First-principles data

r2SCAN meta-GGA run on As2CoHf2Rh [Pm] finished: nearest neighbours (Co–As) = 2.47 Å, nearest neighbours (Hf–Co) = 2.48 Å, nearest neighbours (Hf–Rh) = 2.57 Å